Q: What does rVV10 give for ordered Zr0.75Ti0.25Se0.25Te1.75 (P3m1) (remark: doubtful: the k-mesh, or the interpolation on it, may be too coarse)?
A: The DOS near E_F (about ±0.4 eV) is 0.468 states/eV per atom.

Q: What does r2SCAN+SOC give for PtSiY2 (Amm2)?
A: The E_f is -1.13 eV atom⁻¹.

Q: What does r2SCAN+D3(BJ)+SOC give for S substituting for As (next to 3 Al and 1 In) in In4Al3As7 (Imm2) (1 in 14) (remark: doubtful: it includes the strain energy of another functional's geometry)?
A: The energy of substitution is 0.24 eV.

Q: What does r2SCAN give for Pb substituting for Mg in MgPtPdAu (Pmmm) (1 in 8)?
A: The unit-cell edge length a is 3.911 angstrom, the lattice parameter b is 4.045 angstrom, the length of lattice vector c is 4.052 angstrom, the mean distance between the dopant and its 12 nearest neighbours is 2.886 angstrom and the volumetric strain based on volume per atom is 1.568 %.

Q: What does PBEsol give for Pt substituting for Si (Pt(Si)) (12-fold site) in C49 titanium disilicide (substituted fraction x = 1/20)?
A: The energy of substitution is 0.09 eV.

Q: What does r2SCAN give for a neutral vacant Sc site (Va(Sc)) (next to 6 Ga and 1 Ge) in Ga3GeSc4 (Pmm2) (32-atom supercell)?
A: The DOS near E_F (about ±0.4 eV) is 0.668 states/eV per atom.

Q: What does HSE06 give for Mg substituting for Hf (Mg(Hf)) in CdI2-type hafnium ditelluride (with 11.1% magnesium)?
A: The DOS near E_F (about ±0.4 eV) is 0.249 states/eV per atom.

Q: What does PET-MAD-S 1.6 (machine-learned potential) give for a neutral vacant La site (Va(La)) in Ge2LaRh4 (P42/mnm) (28-atom cell, chemical potentials of the pure elements)?
A: The formation enthalpy is 3.94 eV.

Task: estimate the PET-OMat-S (machine-learned potential) result for AuNi2Sn (I4/mmm).
Answer: lowest zone-center optical phonon frequency (negative if imaginary) 27.87 1/cm

Q: What does optB88-vdW give for a neutral vacant Sn site (Va(Sn)) (next to 6 S) in a sheet of PtS5SeSn2 (27-atom supercell) (remark: doubtful)?
A: The valence band maximum below the vacuum level is 5.53 eV.

Q: What does HSE06 give for Mn substituting for Co (Mn(Co)) (site 3 of 3) in Co7IrSi8 (R3) (substituted fraction x = 1/14)?
A: The DOS near E_F (about ±0.4 eV) is 0.235 states/eV per atom.

Task: estimate the r2SCAN result for a neutral vacant B site (Va(B)) in BMg (R-3m) (in the boron-rich limit, using a cell of 52 atoms).
Answer: formation enthalpy 2.27 eV

Q: What does HSE06+D3 give for ordered W0.5Mo0.5S0.5Te0.5Se (Cm)?
A: The theoretical density is 7.825 g/cm3, the mean nearest-neighbor separation is 2.481 angstrom, the unit-cell edge length a is 11.36 angstrom, the lattice parameter b is 6.566 angstrom, the length of lattice vector c is 7.643 angstrom and the cell angle beta (conventional cell) is 117.2 °.

Task: estimate the HSE06 result for the (100) surface plane of Ba2I2MgS2 (I4/mmm) (12.4-Å-thick slab).
Answer: specific surface energy 0.41 J/m2

Task: estimate the PBEsol result for AuMg3Pd5Zn3 (Imm2).
Answer: mean nearest-neighbour (NN) distance of gold for a coordination number of 12 2.785 angstrom

Task: estimate the LDA result for the (10-10) surface plane of CHf2Zn (P63/mmc) (11.2-Å-thick slab).
Answer: DOS near E_F (about ±0.2 eV) 0.726 states/eV per atom